S on O's site next to a vacancy of O in anatase TiO2 (space group I41/amd) (in the lowest form on its migration path) was studied in HSE06 (remark: a rival form or path lies close; not checked against measurements), where its ΔV_rel (q = +2, EF = EV) equals 13.8 Å3 and its relaxation volume for q = +2, EF at the CBM equals 13.4 Å3. Interstitial N in monoclinic ZrO2 (space group P21/c) (net spin 1 μB at charge +4 and 0 μB at charge +3, in a metastable form at charge +4) was studied in HSE06 (remark: one charge is never the lowest (negative U); such values missed their lab check), where its effective phonon frequency ħΩ for charge state +4 in the +4/+3 configuration coordinate diagram equals 32 meV, its relaxation energy in charge state +3, from the equilibrium geometry of charge state +4 equals 1.28 eV, its mean number of phonons emitted (Huang–Rhys factor) on relaxing in charge state +3 from the charge +4 geometry equals 31, its effective phonon frequency ħΩ for charge state +3 in the +4/+3 configuration coordinate diagram equals 37 meV and its emission linewidth at 0 K for electron capture by the +4 charge state equals 0.59 eV. wurtzite GaN with Mg on 8.33% of the cation sites and Sn on 8.33% of the cation sites (stress-free, one quasi-random Ga40Mg4Sn4N48 cell, uniform polarization reversal through the layered hexagonal structure) was studied in r²SCAN+rVV10, where its mean anion displacement relative to the cations equals 1.271 Å and its effective anion charge averaged over the switching path equals -2.98 e. Within transition-state theory with Eckart tunneling on CCSD(T)//ωB97X-D3(BJ), the gas-phase protolysis SiH(CH3)3 + CH3CH2OH → SiH(CH3)2(OCH2CH3) + CH4 (remark: the same calculation in ωB97M-V missed its lab check on rates) is found to have a log₁₀ of the rate coefficient in cm³ molecule⁻¹ s⁻¹ at 100 °C in the high-pressure limit of -39.1, a log₁₀ of the rate coefficient in cm³ molecule⁻¹ s⁻¹ at 200 °C in the high-pressure limit of -34.0, a log₁₀ of the rate coefficient in cm³ molecule⁻¹ s⁻¹ at 300 °C in the high-pressure limit of -30.6 and a log₁₀ of the rate coefficient in cm³ molecule⁻¹ s⁻¹ at 400 °C in the high-pressure limit of -28.2. the surface reaction HfI₄* + SiI₃* → HfI₃* + SiI₄* on an Si-terminated (210) slab of HfSi (axes b < c < a) was studied in harmonic transition-state theory on rev-vdW-DF2 (remark: this method missed its lab check on barriers; an adsorbate has partly split; a pose with a barely broken bond is lower; close to its periodic image, so may depend on the cell's size; the barrier may be too low, as DFT didn't follow the whole path; a much lower path may exist), where its log10 of the reverse rate coefficient in s⁻¹ per surface site at 300 °C, for unit coverages of the reacting species equals 3.9. One excess C atom in cobalt disilicide (CoSi₂) (space group Fm-3m) (on a Co site, having kicked out the Co atom) was studied in PBEsol (remark: not checked against measurements; probably only metastable against splitting into two defects), where its ΔEf relative to the most stable C site (Co-rich limit set by E_f = 0 for a native defect) equals 0.37 eV, its ΔEf relative to the most stable C site (Si-rich limit set by E_f = 0 for a native defect) equals 1.23 eV and its defect formation energy relative to the lowest-energy C site, with chemical potentials halfway between their extremes equals 0.80 eV. An In atom (bonded to 6 O; 2.61 Å from the defect) at two interstitial H from a split H2 (charge 0; as one H on metal and a hydroxyl; the metals nearest to either H are In at 1.7 Å, Zn at 2.5 Å, Ga at 2.6 Å, In at 2.6 Å and Ga at 3.0 Å) in amorphous InGaZnO_x (In/Ga/Zn molar ratio 2/1/1) was studied in r²SCAN (remark: such values missed their lab check, which had only other elements; a learned potential made the glass; the structure isn't a minimum in HSE06; the sign means little, as η is near 1), where its ¹¹⁵In nuclear quadrupole coupling constant (C_Q) equals 83 MHz and its asymmetry parameter of the nuclear quadrupole interaction equals 0.96. An H atom (of a hydroxyl; nearest O at 0.995 and 1.73 Å; its O has Zn at 2.06 Å (which has 4 O), In at 2.19 Å (6 O)) at interstitial H (charge -1; as a hydroxyl; nearest metals Zn at 2.4 Å, In at 2.8 Å, In at 2.9 Å, In at 3.0 Å and In at 3.1 Å) in amorphous In-Zn oxide (In:Zn = 2:1) was studied in r²SCAN (remark: such values missed their lab check, which had only other elements; a learned potential made the glass; metals trap two of the electrons, and in HSE06 such forms are almost never as stable as charge +1), where its ²H quadrupole coupling constant C_Q equals 0.208 MHz and its asymmetry parameter of the nuclear quadrupole interaction equals 0.03. Within r²SCAN on HSE06 geometries, the scandium–titanium complex (Sc_Hf–Ti_Hf) in monoclinic hafnia (charge 0, spin 1/2, about C1 symmetry, nucleus: Sc with 7 O at 2.12 to 2.32 Å, part of the defect, 2.19 Å from the atom with the most spin) (remark: a lower, rearranged state exists) is found to have a Voronoi spin population of the atom of -0.010 electrons. Within LAK on r²SCAN geometries, Ti-substituted rutile GeO₂ (P42/mnm) ([Ti] = 1.5×10²¹ cm⁻³, 4.17% of Ge sites) (regularly spaced neutral dopants, constrained to the pristine r2SCAN cell, no SO coupling) (remark: the same calculation in HSE06 missed its lab check; other states lie between the host-like edges) is found to have a calculated bandgap shift upon doping, measured between the host-like band edges of 0.200 eV. Interstitial Na at the perfect basal screw dislocation in GaN (space group P63mc) (Burgers vector 1/3⟨11-20⟩, line along ⟨11-20⟩, core structure: shuffle set, in the middle of a six-membered ring, one defect per 12.7 Å of line) was studied in r²SCAN, where its dNN(Na) at the dislocation core, q = +1 equals 2.07 Å, its Löwdin charge on Na at the dislocation core in charge state +1 equals 0.85 e, its lowest-energy site to core center distance (q = +1) equals 1.0 Å and its excess Voronoi volume, in the undecorated dislocation core, of the lowest-energy site for defect charge +1 equals 2.3 %. Within r²SCAN+rVV10//rev-vdW-DF2, HCN adsorbed on (112)-oriented, Si-terminated tetragonal WSi₂ after prior adsorption of 12.1 N atoms/nm² (lateral cell area: 1.24 nm²) (remark: the same calculation in rev-vdW-DF2 missed its lab check on clean surfaces; the surface itself rearranges; the layer rearranges into a lower form than its reference; the layer has a lower arrangement that the search missed; may include a further rebuilding of the surface) is found to have an adsorbate binding energy (negative = attractive) of -2.49 eV.